Calculated properties

Task: estimate the r2SCAN+rVV10 result for monoclinic Sc2CoSiGe in C2/m.
Answer: formation enthalpy -0.86 eV/atom

Q: What does GGA-PBEsol give for a neutral carbon vacancy in rhombohedral YC3O6H3 in R3m (calculated in a cell of 26 atoms) (remark: doubtful)?
A: The calculated largest spacing between adjacent energy levels near the Fermi level is 2.307 eV.